First-principles data

Crystal, System, Functional, Remark, "log10 uptake-rate ratio, Cu(111) over SiO2, at 150 °C (lower bound)", "Maximum log10 ratio of uptake rates, Cu(111) over SiO2, at 150 °C (upper bound)"
Cu(111) (clean) vs. a-SiO2 (4.1 OH nm⁻²), "initial uptake of tetrakis(dimethylamido)zirconium after the inhibitor acetic acid (100 Pa; a full layer wherever it stays), partial pressure of the precursor: 10 Pa", transition-state theory on rev-vdW-DF2//r2SCAN+rVV10 (no better than guessing on published processes), "this method missed its lab check on sticking probabilities; first steps on ideal surfaces, not a film's selectivity; one patch of a glass that a learned potential made; the limits are for a further step that takes 1 s or no time; the slab has a lower form; this approach missed its lab check on selectivity; uptake on Cu(111) is rough; uptake on SiO2 is rough", -13.3, -4.7